First-principles data

We ran r2SCAN on MgV2Ga4 (I4/mmm) and found that its density of states at the Fermi level is 0.18 per eV per atom. We ran r2SCAN on MgPdP (P2<sub>1</sub>/m) and found that its density of states at the Fermi level is 0.42 per eV per atom. When BiMg<sub>2</sub>IrO<sub>8</sub> (Cmmm) is calculated with r2SCAN, the density of states at the Fermi level is 0.15 per eV per atom. When Cs<sub>5</sub>IrO<sub>6</sub> (C2/m) is calculated with r2SCAN, the density of states at the Fermi level is 0.45 per eV per atom. We ran r2SCAN on YRu<sub>2</sub>P<sub>2</sub> (I4/mmm) and found that its density of states at the Fermi level is 0.38 per eV per atom. When VO2(B) (C2/m) is calculated with r2SCAN+U, the density of states at the Fermi level is 0.25 per eV per atom. We ran r2SCAN on Fe<sub>3</sub>GeN (P-4m2) and found that its density of states at the Fermi level is 0.46 per eV per atom. We ran r2SCAN on CaZn<sub>7</sub>Al<sub>5</sub> (Imm2) and found that its density of states at the Fermi level is 0.29 per eV per atom. We ran r2SCAN on ZrAl2 (P63/mmc) and found that its density of states at the Fermi level is 0.24 per eV per atom. When Au<sub>4</sub>InSn<sub>5</sub> (Immm) is calculated with r2SCAN, the density of states at the Fermi level is 0.36 per eV per atom. We ran r2SCAN on Ti (Fmmm) and found that its density of states at the Fermi level is 1.12 per eV per atom. We ran r2SCAN on La3Ni4Ge2Si2 (Immm) and found that its density of states at the Fermi level is 0.74 per eV per atom. When Ru<sub>2</sub>MnAl (Fm-3m) is calculated with r2SCAN, the density of states at the Fermi level is 0.41 per eV per atom. When ZrNb2 (P63/mmc) is calculated with r2SCAN, the density of states at the Fermi level is 1.36 per eV per atom. We ran r2SCAN on In8Bi (I4/mmm) and found that its density of states at the Fermi level is 0.47 per eV per atom. When Tb<sub>5</sub>Si<sub>3</sub>C (P6<sub>3</sub>/mcm) is calculated with r2SCAN, the density of states at the Fermi level is 0.76 per eV per atom. When Ti<sub>2</sub>RhAu<sub>6</sub> (C2/m) is calculated with r2SCAN, the density of states at the Fermi level is 0.47 per eV per atom. When UCo<sub>6</sub>Ge<sub>6</sub> (P6/mmm) is calculated with r2SCAN, the density of states at the Fermi level is 0.42 per eV per atom. When Sr<sub>2</sub>Zn<sub>12</sub>Al<sub>5</sub> (R-3m) is calculated with r2SCAN, the density of states at the Fermi level is 0.23 per eV per atom. We ran r2SCAN on Y2NiIrAl (Imm2) and found that its density of states at the Fermi level is 0.74 per eV per atom. When AgIn<sub>5</sub>Ga<sub>4</sub> (P4/mmm) is calculated with r2SCAN, the density of states at the Fermi level is 0.42 per eV per atom. We ran r2SCAN on Mg<sub>2</sub>Zn<sub>3</sub>Sn (P6<sub>3</sub>/mmc) and found that its density of states at the Fermi level is 0.30 per eV per atom. When Mg<sub>2</sub>Au<sub>2</sub>Bi (P4/mbm) is calculated with r2SCAN, the density of states at the Fermi level is 0.33 per eV per atom. We ran r2SCAN on CaIn<sub>2</sub>Sn<sub>2</sub> (Cmcm) and found that its density of states at the Fermi level is 0.54 per eV per atom. We ran r2SCAN on Cu2ScS3 (C2/m) and found that its density of states at the Fermi level is 0.58 per eV per atom. We ran r2SCAN on V<sub>4</sub>Si<sub>2</sub>N (Pbam) and found that its density of states at the Fermi level is 0.59 per eV per atom. We ran r2SCAN on AlB2-type YbSi<sub>2</sub> and found that its density of states at the Fermi level is 0.41 per eV per atom. When Ba<sub>3</sub>Ta<sub>2</sub>O<sub>7</sub> (I4/mmm) is calculated with r2SCAN, the density of states at the Fermi level is 0.23 per eV per atom. We ran r2SCAN on TiNi<sub>6</sub>Al (P4/mmm) and found that its density of states at the Fermi level is 0.57 per eV per atom. We ran r2SCAN on Mg<sub>5</sub>Ag (P4/mmm) and found that its density of states at the Fermi level is 0.34 per eV per atom. When Hf<sub>3</sub>Zr<sub>3</sub>GeSb<sub>2</sub> (P-62m) is calculated with r2SCAN, the density of states at the Fermi level is 0.27 per eV per atom. We ran r2SCAN on Ca<sub>3</sub>Ag<sub>4</sub>Al<sub>2</sub> (C2/m) and found that its density of states at the Fermi level is 0.51 per eV per atom.